First-principles data

When the band of the Ge-Si stretch of SiH3 bonded to Ge (mixed with the motion of the slab's own bonds; one mode per cell) at the reacting site after the step SiH3Cl(g) → SiH3* + Cl* (at the two atoms of one dimer (bare Ge and bare Ge)) on otherwise H-covered Si(001)-2×1 (2.4 nm² cell) is calculated with r2SCAN+rVV10 (remark: not checked against measurements; this method's intensities are noisy on Si and Ge, and weak ones by twofold or more; the product may have lower forms), the I_IR per cell (E ⊥ surface) is 0.2 km/mol.
We ran r2SCAN on an In atom (with a share of the trapped electrons; neighbours O at 2.15, 2.20, 2.20 and 2.24 Å; nearest metal Zn at 2.83 Å; 1.75 Å from the defect) at an O vacancy (charge 0; the missing O was bonded to 1 In and 2 Zn; nearest metals Zn at 1.4 Å, In at 1.7 Å, Zn at 1.8 Å, In at 3.2 Å and Zn at 3.5 Å) in amorphous InGaZnO4 (cooled at 270 K/ps) (remark: such values missed their lab check, which had only other elements; a learned potential made the glass; the structure isn't a minimum in HSE06) and found that its ¹¹⁵In quadrupolar coupling constant C_Q is 158 MHz and its EFG tensor asymmetry is 0.55.
We ran r2SCAN with HSE06 band edges + a hydrogenic model with r2SCAN's band mass on bromine incorporated on the oxygen sublattice (Br_O) in rutile GeO2 (dopant-favourable growth limit, (Δμ_Br, Δμ_O) = (-1.08, -2.73) eV with respect to the elements) (remark: not converged with the cell's size; not checked against measurements) and found that its formation energy E_f of the defect with charge 0 for a Fermi level at the top of the valence band is 6.87 eV.
When HCl adsorbed on Ru(0001)-(2×2)-O with 0.25 ML O in hcp hollows (coverage 0.99 × 10¹⁴ cm⁻², molecular state) is calculated with vdW-DF2 (remark: not checked against measurements; at best metastable, as a reacted form is lower in r2SCAN+rVV10), the adsorption energy, negative when adsorption is favourable is -0.40 eV.
When vacancy-assisted tungsten migration in Rh [Fm-3m] (Rh-site substitutional–vacancy pair, vacancy also on the Rh site) is calculated with PBEsol on r2SCAN geometries (remark: not checked against measurements), the 3D migration barrier is 2.29 eV, the energy of the highest solute–vacancy exchange transition state above the lowest-energy solute–vacancy pair is 2.29 eV and the E_b(solute–vacancy), with E_b > 0 for attraction is -0.04 eV.
We ran r2SCAN ΔSCF on r2SCAN+rVV10 geometries on a surface Zr atom (bonded to 6 O, and to N of the adsorbate; 1.2 Å below the adsorbate-free surface's top heavy atom) beside the adsorbed product of the step O-Hf(C5H5)(NMe2)2* + H2O → O-Hf(C5H5)(NMe2)(OH)* + HNMe2 (earlier: HfCp(NMe2)3 binds at O-H and loses NMe2 as HNMe2) on OH-terminated m-ZrO2(-111) (4.5 bridging OH nm⁻²) (adsorbate coverage of 0.75 per nm²) (remark: its lab check passed, but had no case like this; the product may have lower forms; less sure for a transition metal in a compound) and found that its Zr 3d5/2 core-level shift with respect to the substrate line is 0.18 eV, its initial-state term of ΔE_B(Zr 3d5/2) relative to the substrate line is 0.21 eV and its final-state (screening) contribution to the Zr 3d5/2 binding energy shift from the substrate line is -0.03 eV.
We ran r2SCAN on calcium incorporated on the germanium sublattice (Ca_Ge) in zincblende Ge0.5Si0.5 [F-43m] (ordered model, q = -2, Ca relaxed off-site) (remark: rough, as an atom is too loosely held to be harmonic) and found that its Ca self-force constant along the softest principal axis is 4.1 eV/Å², its on-site force constant of Ca along the intermediate principal axis is 4.1 eV/Å² and its largest eigenvalue of the on-site force-constant matrix of Ca is 9.9 eV/Å².
We ran scalar-relativistic MP2 on the W + Pb system (two neutral atoms in free space) (head-on approach along the lowest potential curve found, at the stated c.m. energy) (remark: not checked against measurements; lacks spin-orbit coupling, which matters here) and found that its apsis of the collision at 30 eV is 1.575 Å and its apsis of the collision at 100 eV is 1.291 Å.
We ran HSE06-D3(BJ)//r2SCAN+rVV10 on the reaction O-H* + Ru(tmm)(CO)3 → O-Ru(CO)3(tmm·H)* (Ru(tmm)(CO)3 = tricarbonyl(trimethylenemethane)ruthenium) at a full inhibitor layer of bis(dimethylamino)dimethylsilane (bound by SiMe2(NMe2)2 + H* → SiC4H12N* + C2H7N; 1.7 per nm²) on non-crystalline HfO2 with 6.7 surface OH groups per square nanometer (simulation cell cross-section 1.19 nm²) (remark: not checked against measurements; one patch of a glass that a learned potential made) and found that its saddle-point energy relative to the isolated reactants is 1.63 eV, its activation barrier relative to the adsorbed state is 2.24 eV, its E_TS(inhibited) − E_TS(uninhibited), each at its best site is 1.23 eV and its reaction energy with the products still adsorbed, referenced to the separated reactants is 1.10 eV.
We ran r2SCAN+rVV10 on a single Br atom on freestanding graphene with one O-substituted nanopore (six-carbon ring removed, all 6 rim C atoms replaced) (at its landing spot on the sheet) (remark: within the noise) and found that its frozen-sheet ν̃_harm of the highest guest mode is 83 cm⁻¹, its 2nd largest harmonic wavenumber from the guest-only partial Hessian (sheet frozen) is 32 cm⁻¹ and its 3rd highest harmonic normal-mode frequency of the guest with all host atoms frozen is 31 cm⁻¹.
We ran rev-vdW-DF2 on the band of the bend of PH bonded to two In and P (the lower in wavenumber of 2 such; 4 modes per cell) on InP(100)-(2×2), ending in P dimers with one H each (supercell cross-section 1.4 nm²) and found that its intensity-weighted ⟨ν̃_harm⟩ is 537 cm⁻¹.
We ran r2SCAN ΔSCF on r2SCAN+rVV10 geometries on a C atom (bonded to H, 2 C and Ru; one of 5 alike) of gaseous dicarbonyl(cyclopentadienyl)(ethyl)ruthenium (RuCpEt(CO)2) (isolated molecular species) (remark: its lab check passed, but lacked some of these elements) and found that its C 1s CEBE (vs. vacuum, calibrated to one measured line) is 290.77 eV, its C 1s chemical shift referenced to the carbon atom bonded to 4 H in the free CH4 molecule is -0.07 eV, its initial-state component of the C 1s binding energy shift with respect to C coordinated by 4 H atoms in gaseous CH4 is 1.66 eV and its screening contribution to the C 1s binding energy shift with respect to C bound to 4 H atoms in gaseous CH4 is -1.73 eV.